With DFT (LDA), we obtain for RuFeTe4 (space group P2/m, monoclinic) (+1% axial strain in the [010] direction) a lowest zone-centre optic mode frequency (negative when imaginary) of 109.2 cm-1. Calculations on Sn3HfZr2O9 (space group Cmmm) with DFT-PBEsol yield an atomic volume of 14 Å3/atom. Calculations on MnPdPtNi (space group Pmmm, orthorhombic) with DFT (LDA) (remark: doubtful: it includes the strain energy of another functional's geometry) yield a ΔH_f of -0.1 eV/atom. Calculations on YSc4N5 (space group Immm) (-3% biaxial strain in the (100) plane) with DFT-PBE yield a calculated bandgap of 0.0 eV.